Computed values

Calculations on a Zn atom (bonded to 4 O and 1 H; to 4 O without the defect; 1.94 Å from the defect) at interstitial H (charge -1; as H on metal; nearest metals In at 1.8 Å, Zn at 1.9 Å, Zn at 2.1 Å, Zn at 2.3 Å and In at 3.2 Å) in amorphous InGaZnO4 (cooled at 3 K/ps) with LAK on r2SCAN geometries (remark: such values missed their lab check; a learned potential made the glass; usually not the lowest form at this charge; includes a lasting rearrangement of the glass) yield a ⁶⁷Zn quadrupole coupling C_Q (eQV_zz/h) of 11.0 MHz.